Relaxed structures from a DFT study of these cases:
- an N vacancy with added O near the interface of Al2SiO5 on GaN(0001)
- an N vacancy near the interface of Al2SiO5 on GaN(0001)

They can include metastable forms and reference structures, such as a clean host or a free molecule. Learned potentials proposed many of the starting structures, and made any amorphous part.

A periodic cell (Al30Ga75H4N74O77Si15, net moment 1 μB), relaxed in r2SCAN:
275
Lattice="11.4785 0 0 -0.4415 11.47 0 0.5053 -0.5656 23.5528" pbc="T T T"
N 3.588 0.923 0.024
N 7.238 8.606 0.037
N 0.996 10.135 0.033
N 0.469 1.663 0.057
N 2.695 3.963 0.081
N 8.075 5.553 0.07
N 10.283 7.846 0.055
N 9.383 10.871 0.07
Ga 8.459 0.723 0.497
Ga 5.385 1.494 0.492
Ga 7.571 3.734 0.547
Ga 3.638 7.533 0.535
Ga 10.688 3.004 0.646
Ga 4.508 4.517 0.576
Ga 1.416 5.295 0.626
Ga 9.876 6.004 0.605
Ga 6.696 6.826 0.62
Ga 5.849 9.832 0.559
Ga 2.818 10.554 0.587
Ga 2.245 2.192 0.685
Ga 0.585 8.33 0.65
Ga 8.937 9.081 0.717
Ga -0.33 11.378 0.713
N 8.472 0.686 2.477
N 5.397 1.445 2.474
N 7.598 3.74 2.512
N 4.51 4.498 2.547
N 3.616 7.559 2.529
N 5.848 9.879 2.524
N 2.293 2.191 2.611
N 10.69 2.979 2.59
N 1.426 5.294 2.577
N 9.826 6.038 2.563
N 6.723 6.809 2.576
N 0.563 8.331 2.583
N 8.948 9.098 2.634
N 2.758 10.616 2.551
N -0.345 11.376 2.63
Ga 6.716 0.185 3.163
Ga 3.646 0.923 3.19
Ga 0.527 1.699 3.244
Ga 8.91 2.466 3.17
Ga 5.833 3.228 3.157
Ga 2.751 3.998 3.188
Ga 11.142 4.766 3.211
Ga 8.047 5.525 3.177
Ga 4.947 6.288 3.168
Ga 1.885 7.06 3.229
Ga 10.275 7.814 3.227
Ga 7.157 8.591 3.201
Ga 4.081 9.337 3.171
Ga 1.004 10.112 3.231
Ga 9.351 10.895 3.221
N 6.722 0.179 5.129
N 8.924 2.461 5.129
N 5.835 3.23 5.12
N 8.049 5.523 5.138
N 4.948 6.289 5.129
N 4.073 9.347 5.139
N 3.632 0.929 5.158
N 0.536 1.693 5.193
N 2.743 3.99 5.15
N 11.144 4.758 5.159
N 1.87 7.061 5.177
N 10.269 7.826 5.175
N 7.158 8.591 5.155
N 0.989 10.118 5.182
N 9.365 10.887 5.168
Ga 11.572 -0.094 5.825
Ga 8.485 0.687 5.79
Ga 5.399 1.455 5.764
Ga 2.307 2.212 5.795
Ga 10.685 2.977 5.783
Ga 7.599 3.736 5.761
Ga 4.511 4.51 5.765
Ga 1.431 5.271 5.791
Ga 9.818 6.035 5.774
Ga 6.71 6.798 5.764
Ga 3.644 7.565 5.793
Ga 0.555 8.338 5.824
Ga 8.926 9.096 5.792
Ga 5.831 9.863 5.783
Ga 2.756 10.611 5.806
N 8.495 0.683 7.745
N 5.384 1.462 7.732
N 10.693 2.975 7.739
N 7.599 3.732 7.721
N 4.502 4.511 7.723
N 1.434 5.274 7.744
N 9.831 6.036 7.722
N 6.704 6.795 7.719
N 3.644 7.564 7.745
N 8.929 9.09 7.75
N 5.824 9.865 7.744
N 11.563 -0.101 7.796
N 2.299 2.206 7.788
N 0.567 8.356 7.783
N 2.748 10.614 7.795
Ga 6.718 0.187 8.338
Ga 3.637 0.927 8.323
Ga 8.051 5.533 8.306
Ga 0.512 1.69 8.389
Ga 8.932 2.47 8.372
Ga 5.822 3.254 8.357
Ga 2.754 4.012 8.387
Ga 11.15 4.757 8.357
Ga 4.946 6.281 8.397
Ga 1.889 7.057 8.389
Ga 10.272 7.821 8.363
Ga 7.155 8.576 8.36
Ga 4.073 9.323 8.427
Ga 9.346 10.861 8.427
Ga 0.984 10.135 8.471
N 8.07 5.544 10.237
N 6.699 0.216 10.267
N 8.942 2.483 10.339
N 5.803 3.258 10.312
N 11.167 4.748 10.314
N 1.898 7.051 10.328
N 10.303 7.807 10.306
N 7.142 8.563 10.303
O 3.642 0.919 10.396
N 0.499 1.68 10.361
N 2.747 4.003 10.366
N 4.94 6.252 10.363
N 4.07 9.296 10.39
N 9.306 10.848 10.415
N 0.981 10.173 10.501
Ga 2.238 2.247 10.9
Ga 7.599 3.794 10.853
Ga 9.828 6.033 10.856
Ga 6.718 6.775 10.894
Ga 0.572 8.309 10.948
Ga 5.849 9.871 10.906
Ga 8.44 0.706 10.97
Ga 5.456 1.476 10.955
Ga 10.688 3.003 10.984
Ga 1.426 5.304 10.966
Ga 8.906 9.009 11.015
Ga 11.477 -0.072 11.069
Ga 4.502 4.509 11.06
Ga 3.642 7.503 11.119
Ga 2.786 10.495 11.171
H 8.997 8.632 12.494
O 6.018 10.357 12.61
O 2.245 2.056 12.741
O 7.563 3.834 12.703
O 9.792 5.671 12.707
O 6.836 6.409 12.684
O 8.343 1.089 12.841
O 5.448 1.809 12.801
O 0.973 8.19 12.759
O 11.08 0.371 12.921
O 11.114 3.156 12.892
O 4.155 4.157 12.931
O 1.187 5.457 12.872
O 3.573 7.079 12.904
O 3.338 10.472 12.905
Al 7.114 2.268 13.418
Al 0.612 1.769 13.526
Al 11.141 4.833 13.496
Al 8.189 5.434 13.51
Al 3.867 2.247 13.62
Al 2.155 6.659 13.803
Al 9.498 0.189 13.899
O 8.136 10.1 14.021
Si 6.449 10.086 14.102
Si 0.555 8.828 14.187
Al 6.352 7.05 14.288
O 1.342 10.214 14.435
Si 2.877 10.809 14.403
Si 4.278 4.77 14.463
O 10.495 8.9 14.47
O 8.128 7.043 14.622
O 5.935 8.657 14.627
O 3.459 0.907 14.668
O 8.751 4.48 14.882
O 5.562 5.605 14.855
Al 8.838 8.64 14.853
O 7.092 2.415 15.084
O 2.95 5.519 15.111
O 1.154 7.548 15.088
O 6.466 -0.27 15.16
O 0.799 1.729 15.196
O 4.088 3.258 15.151
O 11.193 5.25 15.271
O 9.723 0.772 15.474
O 3.553 10.283 15.857
Si 9.761 4.76 16.035
Al 0.095 6.759 16.442
O 8.632 9.247 16.423
Al 1.062 0.832 16.587
Si 6.665 2.45 16.583
Al 5.618 -0.362 16.661
O 5.3 1.531 16.848
Al 3.621 2.41 16.766
O 10.107 3.373 16.858
O 0.761 10.583 16.873
Al 9.489 1.385 17.023
O 1.774 3.52 16.974
Al 2.781 5.056 16.98
O 9.694 6.119 16.959
O 6.605 3.905 17.224
O 2.685 0.986 17.321
O 1.461 6.191 17.427
O 11.154 8.158 17.401
Al 2.657 10.648 17.409
O 7.765 1.61 17.522
Al 11.716 3.251 17.71
O 3.889 6.617 17.691
O 6.71 6.793 17.724
O 4.006 3.895 17.761
Si 8.145 9.712 17.834
O 6.531 10.141 17.755
O 11.31 1.399 17.888
Si 0.387 9.432 17.973
O 9.362 -0.267 18.237
Al 8.428 6.742 18.231
O 2.022 9.066 18.2
O 4.213 10.819 18.224
Si 5.321 6.907 18.518
Al 2.413 7.336 18.454
Al 5.563 4.089 18.602
O 8.438 8.453 18.824
O 11.313 4.113 19.164
Al 5.445 10.07 19.221
O 11.237 10.203 19.208
Al 10.745 0.158 19.259
O 8.817 5.31 19.269
O 4.964 8.313 19.267
Al 7.54 1.727 19.385
O 9.166 2.542 19.42
O 5.386 5.595 19.547
O 6.199 2.816 19.634
Si 9.752 4.088 19.658
O 7.09 0.079 19.961
O 2.064 6.962 20.054
O 10.679 0.903 20.908
O 5.352 10.023 21.082
O 1.742 -0.373 21.292
O 7.67 1.977 21.334
O 1.415 2.565 21.298
O 10.112 3.807 21.285
O 2.328 4.724 21.3
O 9.387 7.303 21.288
O 6.356 7.497 21.337
O 8.044 9.856 21.336
O 4.609 2.611 21.409
O 0.234 8.644 21.443
O 2.931 9.048 21.352
Al 9.436 2.138 21.549
Si 6.241 2.933 21.511
O 6.698 4.476 21.492
Al 5.673 5.875 21.504
O 0.271 6.017 21.46
Si 2.425 6.351 21.494
O 4.055 6.68 21.496
Al 4.608 8.438 21.529
Si 6.758 10.802 21.477
Al 0.458 4.23 21.561
Al 7.932 8.139 21.69
Al 0.832 0.989 21.756
Al 3.049 3.202 21.787
Si 1.52 9.59 21.809
Si 10.872 7.313 21.851
H 4.043 0.359 22.556
H 8.542 4.999 22.602
H 9.892 10.228 22.604
N 7.18 -0.341 23.248
N 9.467 1.932 23.435
N 6.315 2.691 23.411
N 2.315 6.521 23.363
N 11.692 4.167 23.504
N 5.476 5.716 23.523
N 4.63 8.736 23.49

A periodic cell (Al30Ga75H4N74O77Si15, charge +1), relaxed in r2SCAN:
275
Lattice="11.4785 0 0 -0.4415 11.47 0 0.5053 -0.5656 23.5528" pbc="T T T"
N 3.591 0.927 0.035
N 7.241 8.609 0.046
N 0.999 10.139 0.042
N 0.473 1.667 0.065
N 2.7 3.966 0.089
N 8.078 5.556 0.079
N 10.287 7.85 0.064
N 9.386 10.875 0.081
Ga 8.462 0.727 0.497
Ga 5.388 1.497 0.496
Ga 7.575 3.737 0.548
Ga 3.641 7.536 0.535
Ga 10.69 3.008 0.647
Ga 4.511 4.519 0.579
Ga 1.421 5.299 0.628
Ga 9.88 6.008 0.607
Ga 6.699 6.829 0.623
Ga 5.852 9.836 0.561
Ga 2.821 10.557 0.59
Ga 2.248 2.196 0.69
Ga 0.59 8.334 0.655
Ga 8.941 9.083 0.721
Ga -0.327 11.382 0.717
N 8.475 0.69 2.484
N 5.4 1.448 2.485
N 7.602 3.743 2.519
N 3.62 7.563 2.537
N 5.851 9.883 2.533
N 2.297 2.194 2.62
N 10.693 2.982 2.598
N 4.514 4.501 2.556
N 1.431 5.297 2.584
N 9.83 6.041 2.57
N 6.727 6.812 2.584
N 0.566 8.335 2.592
N 8.951 9.102 2.641
N 2.761 10.62 2.56
N -0.342 11.38 2.639
Ga 6.719 0.188 3.165
Ga 3.649 0.927 3.193
Ga 0.531 1.703 3.246
Ga 8.913 2.47 3.17
Ga 5.837 3.232 3.158
Ga 2.754 4.001 3.189
Ga 11.146 4.77 3.21
Ga 8.05 5.528 3.177
Ga 4.95 6.291 3.166
Ga 1.888 7.064 3.229
Ga 10.278 7.817 3.227
Ga 7.16 8.595 3.2
Ga 4.084 9.341 3.171
Ga 1.007 10.116 3.232
Ga 9.353 10.899 3.22
N 6.724 0.184 5.137
N 8.926 2.465 5.134
N 5.837 3.233 5.127
N 8.051 5.527 5.142
N 4.95 6.293 5.133
N 4.075 9.352 5.146
N 3.635 0.933 5.168
N 0.541 1.697 5.201
N 2.746 3.992 5.158
N 11.147 4.761 5.162
N 1.873 7.065 5.182
N 10.272 7.831 5.18
N 7.16 8.595 5.159
N 0.992 10.123 5.189
N 9.368 10.892 5.172
Ga 11.574 -0.09 5.822
Ga 8.488 0.692 5.788
Ga 5.402 1.46 5.764
Ga 2.31 2.217 5.795
Ga 10.687 2.981 5.78
Ga 7.603 3.741 5.76
Ga 4.515 4.515 5.763
Ga 1.433 5.275 5.788
Ga 9.821 6.039 5.771
Ga 6.712 6.801 5.761
Ga 3.647 7.568 5.79
Ga 0.558 8.341 5.821
Ga 8.928 9.1 5.788
Ga 5.834 9.866 5.782
Ga 2.759 10.614 5.805
N 8.497 0.688 7.746
N 5.386 1.466 7.738
N 10.697 2.978 7.738
N 7.602 3.733 7.722
N 4.505 4.515 7.725
N 1.438 5.276 7.743
N 9.834 6.039 7.72
N 6.706 6.798 7.718
N 3.647 7.567 7.745
N 8.931 9.094 7.748
N 5.826 9.869 7.745
N 11.566 -0.097 7.796
N 2.304 2.209 7.798
N 0.571 8.361 7.783
N 2.75 10.62 7.801
Ga 6.722 0.19 8.335
Ga 3.641 0.932 8.308
Ga 8.054 5.537 8.303
Ga 0.512 1.695 8.383
Ga 8.936 2.475 8.37
Ga 5.826 3.261 8.355
Ga 2.758 4.02 8.384
Ga 11.153 4.761 8.353
Ga 4.95 6.285 8.396
Ga 1.891 7.059 8.383
Ga 10.273 7.824 8.356
Ga 7.157 8.578 8.357
Ga 4.077 9.325 8.422
Ga 9.347 10.864 8.421
Ga 0.984 10.138 8.462
N 8.073 5.546 10.233
N 6.696 0.22 10.264
N 8.947 2.485 10.337
N 5.802 3.262 10.31
N 11.172 4.751 10.308
N 1.899 7.055 10.32
N 10.304 7.813 10.297
N 7.14 8.568 10.3
O 3.642 0.933 10.378
N 0.506 1.684 10.353
N 2.753 4.006 10.364
N 4.942 6.258 10.361
N 4.068 9.305 10.385
N 9.305 10.853 10.407
N 0.983 10.184 10.49
Ga 2.236 2.259 10.896
Ga 7.603 3.797 10.853
Ga 9.832 6.037 10.854
Ga 6.723 6.778 10.895
Ga 0.571 8.312 10.94
Ga 5.849 9.873 10.909
Ga 8.44 0.709 10.968
Ga 5.462 1.482 10.952
Ga 10.693 3.009 10.981
Ga 1.427 5.309 10.966
Ga 8.906 9.012 11.012
Ga 11.474 -0.066 11.06
Ga 4.508 4.517 11.065
Ga 3.64 7.506 11.114
Ga 2.779 10.49 11.162
H 9.013 8.64 12.487
O 6.015 10.363 12.608
O 2.258 2.039 12.725
O 7.565 3.831 12.699
O 9.797 5.667 12.696
O 6.844 6.408 12.68
O 0.969 8.208 12.739
O 8.348 1.087 12.833
O 5.448 1.809 12.79
O 11.087 0.372 12.904
O 11.13 3.155 12.877
O 4.159 4.159 12.926
O 1.191 5.459 12.865
O 3.568 7.087 12.895
O 3.332 10.525 12.881
Al 7.119 2.265 13.419
Al 0.621 1.764 13.521
Al 11.144 4.832 13.498
Al 8.197 5.434 13.511
Al 3.873 2.246 13.622
Al 2.167 6.647 13.811
Al 9.503 0.183 13.896
O 8.141 10.095 14.008
Si 6.455 10.086 14.099
Si 0.559 8.83 14.176
Al 6.363 7.05 14.29
O 1.353 10.212 14.42
Si 2.881 10.819 14.398
Si 4.291 4.766 14.464
O 10.5 8.911 14.457
O 8.139 7.042 14.616
O 5.937 8.656 14.615
O 3.461 0.915 14.673
O 5.577 5.601 14.846
O 8.776 4.473 14.87
Al 8.848 8.641 14.854
O 7.096 2.42 15.082
O 4.101 3.256 15.147
O 2.962 5.517 15.108
O 1.156 7.546 15.07
O 6.477 -0.268 15.155
O 0.811 1.728 15.188
O 11.205 5.25 15.268
O 9.73 0.779 15.463
O 3.563 10.285 15.843
Si 9.773 4.759 16.035
Al 0.101 6.762 16.439
O 8.632 9.255 16.416
Al 1.077 0.845 16.59
Si 6.679 2.453 16.585
Al 5.633 -0.362 16.661
O 5.316 1.531 16.848
Al 3.641 2.408 16.77
O 10.117 3.377 16.864
O 0.772 10.593 16.863
Al 9.502 1.377 17.02
O 1.776 3.523 16.981
Al 2.787 5.056 16.989
O 9.702 6.121 16.954
O 6.617 3.908 17.224
O 2.7 0.99 17.321
O 1.468 6.197 17.422
O 11.158 8.171 17.381
Al 2.667 10.649 17.401
O 7.781 1.615 17.524
Al 0.242 3.258 17.725
O 3.896 6.618 17.693
O 6.715 6.796 17.724
O 4.018 3.897 17.758
Si 8.154 9.715 17.833
O 6.54 10.145 17.755
O 11.318 1.404 17.888
Si 0.395 9.439 17.961
O 9.375 -0.265 18.232
Al 8.434 6.745 18.23
O 2.029 9.069 18.188
O 4.222 10.816 18.216
Si 5.328 6.91 18.521
Al 2.42 7.341 18.453
Al 5.574 4.094 18.603
O 8.449 8.456 18.821
O 11.319 4.117 19.18
Al 5.451 10.073 19.222
O 11.251 10.206 19.202
Al 10.755 0.158 19.261
O 8.823 5.316 19.27
O 4.971 8.316 19.272
Al 7.545 1.728 19.388
O 9.168 2.548 19.441
O 6.205 2.819 19.638
O 5.393 5.599 19.551
Si 9.756 4.096 19.669
O 7.1 0.078 19.962
O 2.07 6.966 20.053
O 10.684 0.905 20.911
O 5.356 10.028 21.086
O 1.747 -0.369 21.302
O 7.669 1.973 21.344
O 1.418 2.569 21.307
O 10.114 3.817 21.298
O 2.333 4.727 21.307
O 9.391 7.3 21.299
O 6.358 7.5 21.347
O 8.049 9.858 21.346
O 4.614 2.61 21.417
O 2.933 9.047 21.363
Al 9.438 2.143 21.546
Si 6.244 2.933 21.514
O 6.7 4.477 21.501
Al 5.674 5.877 21.504
O 0.287 6.026 21.472
Si 2.424 6.355 21.495
O 4.056 6.683 21.505
Al 4.612 8.44 21.53
O 0.234 8.652 21.452
Si 6.762 10.805 21.48
Al 0.463 4.234 21.563
Al 7.936 8.14 21.696
Al 0.835 0.993 21.762
Al 3.053 3.205 21.792
Si 1.523 9.594 21.815
Si 10.877 7.318 21.857
H 4.046 0.363 22.566
H 8.546 5.002 22.611
H 9.896 10.232 22.614
N 7.183 -0.34 23.257
N 9.47 1.935 23.439
N 6.319 2.693 23.422
N 2.319 6.524 23.373
N 11.696 4.171 23.513
N 5.479 5.718 23.532
N 4.634 8.741 23.499

A periodic cell (Al30Ga75H4N74O77Si15, charge +1), relaxed in HSE06:
275
Lattice="11.4785 0 0 -0.4415 11.47 0 0.5053 -0.5656 23.5528" pbc="T T T"
N 3.58 0.924 0.044
N 0.463 1.663 0.072
N 2.69 3.962 0.102
N 8.067 5.55 0.088
N 10.276 7.845 0.077
N 7.229 8.6 0.061
N 0.988 10.135 0.055
N 9.373 10.87 0.088
Ga 8.452 0.724 0.496
Ga 5.378 1.492 0.498
Ga 7.567 3.73 0.548
Ga 3.629 7.533 0.538
Ga 10.679 3.003 0.649
Ga 4.503 4.513 0.584
Ga 1.413 5.298 0.634
Ga 9.866 6.005 0.618
Ga 6.687 6.821 0.631
Ga 5.843 9.832 0.566
Ga 2.81 10.556 0.599
Ga 2.236 2.192 0.698
Ga 0.58 8.33 0.663
Ga 8.93 9.08 0.729
Ga -0.34 11.379 0.723
N 8.463 0.687 2.485
N 5.39 1.443 2.487
N 7.592 3.737 2.521
N 3.609 7.56 2.541
N 5.84 9.879 2.536
N 2.286 2.19 2.627
N 10.682 2.978 2.599
N 4.504 4.496 2.561
N 1.421 5.294 2.59
N 9.819 6.038 2.578
N 6.716 6.807 2.591
N 0.555 8.331 2.599
N 8.94 9.098 2.647
N 2.751 10.617 2.567
N -0.353 11.377 2.644
Ga 6.709 0.184 3.167
Ga 3.639 0.923 3.196
Ga 0.52 1.699 3.247
Ga 8.903 2.465 3.171
Ga 5.828 3.227 3.159
Ga 2.744 3.997 3.191
Ga 11.136 4.765 3.211
Ga 8.039 5.523 3.18
Ga 4.939 6.287 3.169
Ga 1.878 7.061 3.232
Ga 10.267 7.814 3.231
Ga 7.149 8.59 3.203
Ga 4.074 9.337 3.174
Ga 0.996 10.113 3.235
Ga 9.342 10.896 3.222
N 6.714 0.18 5.138
N 8.916 2.461 5.134
N 5.828 3.229 5.127
N 8.041 5.522 5.143
N 4.94 6.289 5.134
N 4.065 9.349 5.148
N 3.625 0.93 5.171
N 0.53 1.694 5.202
N 2.737 3.989 5.159
N 11.137 4.757 5.162
N 1.863 7.061 5.184
N 10.261 7.828 5.182
N 7.149 8.592 5.16
N 0.982 10.12 5.19
N 9.357 10.889 5.173
Ga 11.564 -0.093 5.82
Ga 8.477 0.688 5.788
Ga 5.393 1.456 5.764
Ga 2.3 2.213 5.793
Ga 10.677 2.978 5.779
Ga 7.593 3.736 5.759
Ga 4.505 4.51 5.762
Ga 1.423 5.271 5.786
Ga 9.81 6.035 5.769
Ga 6.702 6.798 5.76
Ga 3.638 7.564 5.79
Ga 0.547 8.338 5.819
Ga 8.917 9.097 5.787
Ga 5.824 9.863 5.781
Ga 2.749 10.611 5.804
N 8.486 0.685 7.745
N 5.377 1.463 7.737
N 10.686 2.974 7.735
N 7.592 3.729 7.72
N 4.496 4.511 7.723
N 1.428 5.272 7.739
N 9.823 6.035 7.716
N 6.697 6.795 7.716
N 3.638 7.564 7.743
N 8.92 9.092 7.746
N 5.815 9.866 7.744
N 11.556 -0.098 7.793
N 2.295 2.206 7.795
N 0.56 8.358 7.779
N 2.741 10.618 7.799
Ga 6.712 0.186 8.334
Ga 3.631 0.929 8.303
Ga 11.143 4.758 8.346
Ga 8.044 5.532 8.297
Ga 10.262 7.821 8.348
Ga 0.503 1.693 8.377
Ga 8.926 2.472 8.366
Ga 5.817 3.257 8.352
Ga 2.748 4.016 8.379
Ga 4.94 6.281 8.391
Ga 1.88 7.056 8.375
Ga 7.146 8.575 8.352
Ga 4.067 9.322 8.419
Ga 9.337 10.863 8.414
Ga 0.974 10.135 8.455
N 8.064 5.54 10.226
N 6.686 0.218 10.264
N 0.499 1.683 10.346
N 8.94 2.483 10.332
N 5.794 3.258 10.307
N 11.162 4.748 10.299
N 1.886 7.052 10.31
N 10.294 7.809 10.287
N 7.128 8.564 10.295
O 3.635 0.934 10.371
N 2.742 4.003 10.357
N 4.934 6.253 10.356
N 4.057 9.302 10.382
N 9.296 10.854 10.398
N 0.972 10.183 10.48
Ga 9.822 6.033 10.842
Ga 2.228 2.257 10.892
Ga 7.596 3.793 10.851
Ga 6.716 6.773 10.886
Ga 0.56 8.31 10.929
Ga 5.839 9.87 10.906
Ga 11.464 -0.065 11.049
Ga 8.432 0.709 10.96
Ga 5.454 1.481 10.951
Ga 10.687 3.006 10.973
Ga 1.416 5.307 10.957
Ga 8.897 9.011 10.995
Ga 4.496 4.512 11.056
Ga 3.626 7.5 11.102
Ga 2.767 10.488 11.152
H 9.011 8.643 12.476
O 5.998 10.348 12.608
O 2.25 2.038 12.719
O 7.56 3.824 12.696
O 9.792 5.658 12.681
O 6.849 6.402 12.669
O 0.957 8.214 12.724
O 8.335 1.084 12.825
O 5.442 1.812 12.788
O 11.076 0.377 12.892
O 11.129 3.154 12.868
O 4.148 4.152 12.92
O 1.177 5.457 12.853
O 3.548 7.076 12.879
O 3.306 10.55 12.872
Al 7.114 2.263 13.423
Al 0.613 1.762 13.515
Al 11.133 4.829 13.49
Al 8.198 5.429 13.5
Al 3.864 2.243 13.617
Al 2.16 6.63 13.802
Al 9.494 0.185 13.885
O 8.14 10.092 13.991
Si 6.456 10.075 14.092
Si 0.554 8.818 14.166
Al 6.368 7.041 14.277
O 10.497 8.899 14.448
O 1.354 10.192 14.425
Si 2.868 10.823 14.394
Si 4.286 4.76 14.454
O 8.14 7.036 14.602
O 5.947 8.644 14.605
O 3.445 0.918 14.673
O 5.569 5.599 14.825
Al 8.844 8.637 14.839
O 8.786 4.475 14.857
O 1.15 7.53 15.05
O 7.102 2.41 15.088
O 4.104 3.252 15.138
O 2.959 5.506 15.1
O 6.484 -0.289 15.158
O 0.798 1.71 15.18
O 11.203 5.249 15.259
O 9.716 0.775 15.451
O 3.564 10.291 15.831
Si 9.777 4.758 16.027
Al 0.105 6.758 16.43
O 8.616 9.253 16.397
Al 1.092 0.853 16.589
Si 6.686 2.44 16.59
Al 5.635 -0.375 16.656
O 5.326 1.516 16.844
Al 3.659 2.395 16.756
O 10.113 3.377 16.855
O 9.704 6.116 16.948
O 0.793 10.601 16.868
Al 9.5 1.349 17.014
O 1.764 3.515 16.971
Al 2.779 5.039 16.982
O 6.603 3.889 17.234
O 2.712 0.991 17.319
O 1.47 6.193 17.413
O 11.172 8.176 17.358
Al 2.672 10.645 17.39
O 7.79 1.615 17.537
Al 11.709 3.252 17.71
O 4.009 3.88 17.75
O 3.894 6.6 17.699
O 6.713 6.771 17.745
Si 8.156 9.702 17.821
O 6.546 10.137 17.764
O 11.312 1.396 17.877
Si 0.408 9.437 17.95
O 9.382 -0.28 18.22
Al 8.436 6.729 18.228
O 2.035 9.058 18.177
O 4.227 10.798 18.205
Si 5.322 6.891 18.53
Al 2.421 7.329 18.453
Al 5.558 4.079 18.608
O 8.461 8.443 18.798
O 11.316 4.103 19.166
Al 5.45 10.052 19.218
O 11.26 10.202 19.189
Al 10.759 0.15 19.253
O 8.838 5.311 19.269
O 4.97 8.3 19.268
Al 7.54 1.728 19.404
O 9.164 2.545 19.466
O 6.193 2.811 19.649
O 5.375 5.582 19.559
Si 9.765 4.09 19.668
O 7.102 0.074 19.979
O 2.067 6.959 20.052
O 10.686 0.901 20.902
O 5.347 10.015 21.078
O 1.737 -0.376 21.319
O 1.415 2.569 21.328
O 10.127 3.818 21.296
O 2.319 4.726 21.326
O 9.386 7.297 21.319
O 7.66 1.979 21.352
O 4.604 2.62 21.427
O 6.343 7.491 21.363
O 2.918 9.037 21.382
O 8.031 9.836 21.357
Al 9.435 2.145 21.534
Si 6.234 2.934 21.521
O 6.683 4.477 21.512
Al 5.654 5.871 21.518
O 0.299 6.034 21.492
Si 2.401 6.356 21.503
O 4.039 6.679 21.516
Al 4.599 8.434 21.546
O 0.224 8.65 21.469
Si 6.751 10.788 21.483
Al 0.462 4.233 21.592
Al 7.922 8.123 21.716
Al 0.828 0.991 21.767
Al 3.046 3.207 21.807
Si 1.512 9.59 21.832
Si 10.871 7.317 21.874
H 4.031 0.361 22.578
H 8.533 4.998 22.622
H 9.884 10.223 22.624
N 7.172 -0.347 23.258
N 9.462 1.931 23.434
N 6.31 2.688 23.428
N 2.308 6.523 23.383
N 11.685 4.171 23.53
N 5.466 5.714 23.544
N 4.623 8.739 23.51
